First-principles data

[PBEsol ΔSCF on r2SCAN+rVV10 geometries] clean (110) surface of InP, Ru atom (bonded to 4 O) of intact adsorbed RuO4, coverage 0.68 × 10¹⁴ cm⁻² (remark: not checked against measurements; partly dissociated, with a bond stretched by over 18%; at best metastable, as a reacted form is lower; less sure, as electrons probably drifted into a level that the hole pulls down; less sure for a transition metal in a compound): XPS chemical shift of Ru 3d5/2 vs. Ru bonded to 4 O in RuO₄(g) = -8.39 eV
[r2SCAN ΔSCF on r2SCAN+rVV10 geometries] β-Si₃N₄(0001) (6.0 NH₂/nm², 6.0 NH/nm²), Ru atom (in a molecule with no bond to the surface; bonded to 10 C) of intact adsorbed (2,4-dimethylpentadienyl)(ethylcyclopentadienyl)ruthenium, coverage 0.67 × 10¹⁴ cm⁻² (remark: not checked against measurements; less sure for a transition metal in a compound): core-level Ru 3d5/2 binding-energy shift (relative to Ru bonded to 10 C in gaseous Ru(EtCp)(dmpd)) = -0.59 eV, initial-state part of the Ru 3d5/2 shift (relative to Ru bonded to 10 C in gaseous Ru(EtCp)(dmpd)) = 0.09 eV, final-state (screening) part of the Ru 3d5/2 shift (relative to Ru bonded to 10 C in gaseous Ru(EtCp)(dmpd)) = -0.68 eV
[HSE06 ΔSCF on r2SCAN+rVV10 geometries] hydroxylated alpha-phase Al₂O₃ (0001) with 15.3 × 10¹⁴ bridging OH groups per cm², Ru atom (in a molecule with no bond to the surface; bonded to 7 C) of intact adsorbed tricarbonyl(2,3-dimethylbutadiene)ruthenium, coverage 0.73 × 10¹⁴ cm⁻² (remark: not checked against measurements; less sure for a transition metal in a compound): core-level Ru 3d5/2 binding-energy shift (relative to Ru bonded to 7 C in gaseous Ru(dmbd)(CO)3) = -1.24 eV
[r2SCAN ΔSCF on r2SCAN+rVV10 geometries] clean (110) surface of RuAl, surface Ru atom (bonded to 6 Al and 4 Ru, and to 2 C of the adsorbate; 0.2 Å above the adsorbate-free surface's top heavy atom; one of 2 alike) beside intact adsorbed phenol, coverage 1.00 × 10¹⁴ cm⁻² (remark: its lab check passed, but had no case like this): Ru 3d5/2 chemical shift referenced to the substrate's own Ru 3d5/2 line = 0.22 eV, initial-state contribution to the substrate-referenced ruthenium 3d5/2 binding-energy shift = 0.20 eV, final-state (screening) contribution to the Ru 3d5/2 binding energy shift from the substrate line = 0.02 eV